Simulation summary

gas-phase dissociative ionization e⁻ + dmamp → (CH3)2NCH2C(O)CH3⁺ + CH3 + 2 e⁻, parent molecule: 1-dimethylamino-2-methyl-2-propoxyl radical by r2SCAN-D4//ωB97X-D3(BJ) (remark: not checked against measurements) => thermochemical threshold energy at 0 K 7.59 eV
TaCl4⁻ formation through loss of neutral SiCl3 in DEA to gaseous Ta(SiCl3)Cl4 by B2GP-PLYP-D3(BJ)//ωB97X-D3(BJ) (remark: not checked against measurements; a ground state's spin is unsure) => thermochemical threshold energy at 0 K 0.46 eV
gas-phase dissociative electron attachment e⁻ + GeH3(iPr) → GeH2(iPr) + H⁻ by CCSD(T)//ωB97X-D3(BJ) (remark: not checked against measurements) => thermochemical threshold energy at 0 K 2.90 eV
gas-phase dissociative electron attachment e⁻ + GaCl2(OSiMe3) → GaCl(OSiMe3) + Cl⁻ by B2GP-PLYP-D3(BJ)//ωB97X-D3(BJ) (remark: not checked against measurements) => thermochemical threshold energy at 0 K 0.70 eV
gas-phase dissociative electron attachment e⁻ + WMe4 → WMe3⁻ + CH3 by B2GP-PLYP-D3(BJ)//ωB97X-D3(BJ) (remark: not checked against measurements) => thermochemical threshold energy at 0 K 2.84 eV
gas-phase dissociative ionization e⁻ + Hacnac → CH3NHC(CH3)CHCO⁺ + CH3 + 2 e⁻, parent molecule: 4-methylamino-3-penten-2-one by ωB97M-V//ωB97X-D3(BJ) => thermochemical threshold energy at 0 K 9.09 eV
the gas-phase ion-pair formation e⁻ + SiF3(NEtMe) → SiF2(NEtMe)⁺ + F⁻ + e⁻ by ωB97M-V//ωB97X-D3(BJ) (remark: not checked against measurements) => thermochemical threshold energy at 0 K 10.59 eV
the gas-phase dissociative ionization e⁻ + nPrNH2 → NH2CH2CH2⁺ (rearranged) + CH3 + 2 e⁻, parent molecule: propylamine by PBE0-D3(BJ)//ωB97X-D3(BJ) => thermochemical threshold energy at 0 K 8.97 eV
gas-phase ion-pair formation e⁻ + Mo(cod)(CO)4 → Mo(cod)(CO)3⁻ + CO⁺ + e⁻, cod: 1,5-cyclooctadiene by r2SCAN-D4//ωB97X-D3(BJ) (remark: not checked against measurements) => thermochemical threshold energy at 0 K 13.93 eV
gas-phase DEA reaction SnHF + e⁻ → SnH⁻ + F by ωB97M-V//ωB97X-D3(BJ) (remark: not checked against measurements) => thermochemical threshold energy at 0 K 3.84 eV
gas-phase dissociative ionization e⁻ + Si(CH2tBu)(OMe)3 → Si(OMe)3⁺ + CH2tBu + 2 e⁻ by r2SCAN-D4//ωB97X-D3(BJ) (remark: not checked against measurements) => thermochemical threshold energy at 0 K 9.87 eV
the gas-phase dissociative electron attachment e⁻ + InMe(acac) → In(acac) + CH3⁻, acac: acetylacetonato by r2SCAN-D4//ωB97X-D3(BJ) (remark: not checked against measurements) => thermochemical threshold energy at 0 K 0.83 eV
dissociation of an isolated SO2Br2 molecule into SO2Br and Br⁻ upon capture of a free electron by CCSD(T)//ωB97X-D3(BJ) (remark: not checked against measurements) => thermochemical threshold energy at 0 K -1.46 eV
ionizing electron–Ti(CF3)Cl3 collision producing TiCl3 + CF3⁺ + 2e in the gas phase by PBE0-D3(BJ)//ωB97X-D3(BJ) (remark: not checked against measurements) => thermochemical threshold energy at 0 K 10.93 eV
gas-phase dissociative ionization e⁻ + Zr(CF3)(OMe)3 → Zr(CF3)(OMe)2 + OCH3⁺ (rearranged) + 2 e⁻ by ωB97M-V//ωB97X-D3(BJ) (remark: not checked against measurements) => thermochemical threshold energy at 0 K 12.05 eV
the gas-phase dissociative ionization e⁻ + SiF2(SH) → SiF(SH)⁺ + F + 2 e⁻ by B2GP-PLYP-D3(BJ)//ωB97X-D3(BJ) (remark: not checked against measurements) => thermochemical threshold energy at 0 K 13.92 eV
gas-phase dissociative electron attachment e⁻ + PH2(OMe) → PH2 + OCH3⁻ by B2GP-PLYP-D3(BJ)//ωB97X-D3(BJ) (remark: not checked against measurements) => thermochemical threshold energy at 0 K 1.83 eV
SnCl3⁻ formation through loss of neutral OCH2CF3 in DEA to gaseous SnCl3(OCH2CF3) by B2GP-PLYP-D3(BJ)//ωB97X-D3(BJ) (remark: not checked against measurements) => thermochemical threshold energy at 0 K -0.94 eV
electron-induced heterolytic dissociation RuF(CO)3 → RuF(CO)2⁻ + CO⁺ in the gas phase by PBE0-D3(BJ)//ωB97X-D3(BJ) (remark: not checked against measurements) => thermochemical threshold energy at 0 K 12.66 eV
gas-phase ion-pair formation e⁻ + P(tBu) → P⁻ + tBu⁺ + e⁻ by CCSD(T)//ωB97X-D3(BJ) (remark: not checked against measurements) => thermochemical threshold energy at 0 K 8.50 eV
gas-phase electron-impact dissociative ionization HfCl(OH)3 + e⁻ → Cl⁺ + Hf(OH)3 + 2e⁻ by r2SCAN-D4//ωB97X-D3(BJ) (remark: not checked against measurements) => thermochemical threshold energy at 0 K 18.39 eV
gas-phase electron-impact dissociative ionization WSF + e⁻ → F⁺ + WS + 2e⁻ by B2GP-PLYP-D3(BJ)//ωB97X-D3(BJ) (remark: not checked against measurements; a ground state's spin is unsure; spin-contaminated) => thermochemical threshold energy at 0 K 23.32 eV
the gas-phase dissociative electron attachment e⁻ + PtOBr → PtO + Br⁻ by CCSD(T)//ωB97X-D3(BJ) (remark: not checked against measurements; some of this molecule's thresholds have a large triples correction; a ground state's spin is unsure) => thermochemical threshold energy at 0 K -0.47 eV
the gas-phase dissociative ionization e⁻ + Co(MeCp) → Co + MeCp⁺ + 2 e⁻ by B2GP-PLYP-D3(BJ)//ωB97X-D3(BJ) (remark: not checked against measurements; a ground state's spin is unsure) => thermochemical threshold energy at 0 K 10.72 eV
gas-phase PH⁺ production via e⁻ + PH(CF3) → PH⁺ + CF3 + 2e⁻ by PBE0-D3(BJ)//ωB97X-D3(BJ) (remark: not checked against measurements) => thermochemical threshold energy at 0 K 13.00 eV
gas-phase ion-pair production with cation rearrangement (e⁻ + NSi2H6 → SiH3N⁺ + SiH3⁻ + e⁻), parent molecule: disilylaminyl radical by B2GP-PLYP-D3(BJ)//ωB97X-D3(BJ) (remark: not checked against measurements) => thermochemical threshold energy at 0 K 9.76 eV
dissociative electron attachment to gas-phase Sb(SH) giving SH⁻ and Sb by r2SCAN-D4//ωB97X-D3(BJ) (remark: not checked against measurements) => thermochemical threshold energy at 0 K 0.23 eV
gas-phase DEA reaction SnOI + e⁻ → SnI⁻ + O by B2GP-PLYP-D3(BJ)//ωB97X-D3(BJ) (remark: not checked against measurements) => thermochemical threshold energy at 0 K 1.80 eV
the gas-phase ion-pair formation e⁻ + RuOCl → RuCl⁺ + O⁻ + e⁻ by CCSD(T)//ωB97X-D3(BJ) (remark: not checked against measurements; some of this molecule's thresholds have a large triples correction; a ground state's spin is unsure) => thermochemical threshold energy at 0 K 11.54 eV
gas-phase DEA reaction SF6 + e⁻ → SF5⁻ + F by r2SCAN-D4//ωB97X-D3(BJ) (remark: not checked against measurements) => thermochemical threshold energy at 0 K 0.30 eV
Cl⁻ + Ge(NH2)2⁺ ion-pair channel of gas-phase GeCl(NH2)2 under electron impact by PBE0-D3(BJ)//ωB97X-D3(BJ) (remark: not checked against measurements) => thermochemical threshold energy at 0 K 7.16 eV
the gas-phase dissociative electron attachment e⁻ + Ru(EtCp)Me(CO) → Ru(EtCp)(CO)⁻ + CH3 by ωB97M-V//ωB97X-D3(BJ) (remark: not checked against measurements) => thermochemical threshold energy at 0 K 1.46 eV